First-principles data

According to r²SCAN, BaAlF6 (R-3m, rhombohedral) (remark: without LO-TO splitting) has a highest zone-center phonon of 588 cm⁻¹. At the r²SCAN level, GaSbO4 (I41md, tetragonal) (absolute temperature 300 K) shows a cubic forces at classical thermal displacements percent of harmonic of 12, a four phonon percent of heat carrying phonons scattering of 3 and a tunnelling percent of conductivity of 2.